formula  case  method  remark  result
the gas-phase ion-pair formation e⁻ + AlMe(NHMe) → AlMe⁺ + NHMe⁻ + e⁻  -  r2SCAN-D4//ωB97X-D3(BJ)  not checked against measurements  thermodynamic threshold energy at 0 K 10.09 eV
isolated neutral Be–Cu atom pair  lowest state found, impact parameter b = 0, vs. E_cm  scalar-relativistic Hartree-Fock  not checked against measurements  minimum approach distance at an energy of 1 eV 1.699 angstrom; minimum approach distance at an energy of 3 eV 1.476 angstrom; minimum approach distance at an energy of 10 eV 1.169 angstrom; minimum approach distance at an energy of 30 eV 0.903 angstrom; minimum approach distance at an energy of 100 eV 0.667 angstrom; minimum approach distance at an energy of 300 eV 0.4733 angstrom
bare Cu(111)  ordered monolayer of the phosphonic acid C6H7O3P (R-PO(OH)2 → RPO3H* + ½ H2, R = phenyl), 3.64 molecules per nm², 1 per cell  r2SCAN+rVV10 on rev-vdW-DF2 geometries  this kind of calculation missed its lab check; such changes were mostly too negative  overlayer-induced change in work function ΔW -1.38 eV
low-density a-InGaZnO4 (ρ = 5.24 g/cm³)  Ga atom (neighbours O at 1.86, 1.88 and 1.88 Å; H at 1.57 Å; nearest metal Zn at 2.94 Å; 1.57 Å from the defect) at an O vacancy holding one H (charge -1; as H on metal; the missing O was bonded to 2 Ga and 2 Zn; nearest metals Ga at 1.8 Å, Zn at 2.5 Å, Ga at 2.9 Å, In at 3.3 Å and Zn at 3.5 Å)  LAK on r2SCAN geometries  such values missed their lab check; a learned potential made the glass; it may ionize in a larger cell; metals trap two of the electrons, and in HSE06 such forms are almost never as stable as charge +1; includes a lasting rearrangement of the glass; the sign means little, as η is near 1  gallium-71 quadrupolar coupling C_Q -18.4 MHz; EFG asymmetry parameter η 0.91